[r2SCAN+rVV10] clean Si(001)-2×1, strained by +1.5% in its plane, reaction SiH2Cl2(g) → SiH2Cl* + Cl* (dissociative adsorption; the two halves go to the two atoms of one dimer) at whichever two nearby dimer atoms give the lowest path (bare Si and bare Si), 2.44 nm² cell: d(Si–Si) at the TS (bond formed) = 3.08 Å, transition-state interatomic distance of the Cl–Si bond made in the reaction = 2.38 Å, TS bond length of the Si–Cl bond that is cleaved = 2.18 Å, minimum possible magnitude of the imaginary frequency at the saddle point = 116 1/cm